compound & symmetry & case & experiment & method & result \\
\hline
potassium ferrite (KFeO$_2$) & P3$_1$21, #152 & transition: Néel & - & r²SCAN+U fit to orders & Curie–Weiss temperature Θ$_{CW}$ from exchange parameters fitted to magnetic orderings -1443 K; width of the magnon spectrum from mapping the energies of magnetic orders onto a spin model 139 meV; magnon speed from a fit to the energies of magnetic configurations 46.0 km s⁻¹ \\
CoFeVO5 & C2/c & transition: Néel & - & r²SCAN+U fit to orders & Curie–Weiss temperature Θ$_{CW}$ from exchange parameters fitted to magnetic orderings -343 K; width of the magnon spectrum from mapping the energies of magnetic orders onto a spin model 59 meV; magnon speed from a fit to the energies of magnetic configurations 18.0 km s⁻¹ \\
MnH2F4 & Fdd2 & transition: Néel & - & r²SCAN+U fit to orders & Curie–Weiss temperature Θ$_{CW}$ from exchange parameters fitted to magnetic orderings -41 K; width of the magnon spectrum from mapping the energies of magnetic orders onto a spin model 4 meV; magnon speed from a fit to the energies of magnetic configurations 1.7 km s⁻¹ \\
cesium chromium trichloride (CsCrCl$_3$) & Cc, #9 & transition: Néel & - & r²SCAN+U fit to orders & Curie–Weiss temperature Θ$_{CW}$ from exchange parameters fitted to magnetic orderings 100 K; width of the magnon spectrum from mapping the energies of magnetic orders onto a spin model 46 meV; magnon speed from a fit to the energies of magnetic configurations 5.8 km s⁻¹ \\
MnVO$_3$ & P$\bar{1}$, #2 & transition: Néel & Curie-Weiss temperature = -430 K (ilmenite type (MnVO3 I), Curie-Weiss fit above 100 K, sample not entirely pure) & r²SCAN+U fit to orders & Curie–Weiss temperature Θ$_{CW}$ from exchange parameters fitted to magnetic orderings -55 K \\
γ-trititanium pentoxide & - & transition: Curie & - & r²SCAN+U fit to orders & Curie–Weiss temperature Θ$_{CW}$ from exchange parameters fitted to magnetic orderings 55 K \\
Mn2O3 & Pbcn & transition: Néel & Mn2O3 (phase not stated): Curie-Weiss temperature = -188 K & r²SCAN+U fit to orders & Curie–Weiss temperature Θ$_{CW}$ from exchange parameters fitted to magnetic orderings 34 K; width of the magnon spectrum from mapping the energies of magnetic orders onto a spin model 30 meV; magnon speed from a fit to the energies of magnetic configurations 4.5 km s⁻¹ \\
MnPtO4 & I41md & transition: Néel & - & r²SCAN fit to orders & Curie–Weiss temperature Θ$_{CW}$ from exchange parameters fitted to magnetic orderings -189 K \\
rhenium tetrachloride (ReCl$_4$) & P2$_1$2$_1$2, #18 & transition: Néel & ReCl4 (phase not stated): Curie-Weiss temperature = -158 K (Curie-Weiss fit 220-300 K, no temperature-independent term subtracted) & r²SCAN+rVV10 fit to orders & Curie–Weiss temperature Θ$_{CW}$ from exchange parameters fitted to magnetic orderings -312 K \\
MnF3 & P312 & transition: Curie & MnF3 (C2/c): Curie-Weiss temperature = 8 K & r²SCAN+U fit to orders & Curie–Weiss temperature Θ$_{CW}$ from exchange parameters fitted to magnetic orderings 363 K; width of the magnon spectrum from mapping the energies of magnetic orders onto a spin model 112 meV; spin-wave stiffness D from energy mapping 88 meV Å² \\
Ni2BrCl3 & R-3m & transition: Curie & - & r²SCAN+U fit to orders & Curie–Weiss temperature Θ$_{CW}$ from exchange parameters fitted to magnetic orderings 59 K \\
Mn$_5$Br$_8$ & C2/m, #12 & transition: Curie & - & r²SCAN+U fit to orders & Curie–Weiss temperature Θ$_{CW}$ from exchange parameters fitted to magnetic orderings -327 K \\
Sr$_2$Fe$_2$O$_5$ & P4/mmm, #123 & transition: Néel & - & r²SCAN+U fit to orders & Curie–Weiss temperature Θ$_{CW}$ from exchange parameters fitted to magnetic orderings -1346 K; width of the magnon spectrum from mapping the energies of magnetic orders onto a spin model 119 meV; magnon speed from a fit to the energies of magnetic configurations 40.7 km s⁻¹ \\
Li$_2$Mn$_3$O$_7$ & C2/m, #12 & transition: Néel & - & r²SCAN+U fit to orders & Curie–Weiss temperature Θ$_{CW}$ from exchange parameters fitted to magnetic orderings 26 K; width of the magnon spectrum from mapping the energies of magnetic orders onto a spin model 49 meV; magnon speed from a fit to the energies of magnetic configurations 4.3 km s⁻¹ \\
vanadium phosphorus triselenide (VPSe$_3$) & R$\bar{3}$, #148 & transition: Néel & - & r²SCAN+rVV10 fit to orders & Curie–Weiss temperature Θ$_{CW}$ from exchange parameters fitted to magnetic orderings -909 K; width of the magnon spectrum from mapping the energies of magnetic orders onto a spin model 123 meV; magnon speed from a fit to the energies of magnetic configurations 49.7 km s⁻¹ \\
MnPt3O4 & Cmmm & transition: Néel & - & r²SCAN+U fit to orders & Curie–Weiss temperature Θ$_{CW}$ from exchange parameters fitted to magnetic orderings -88 K \\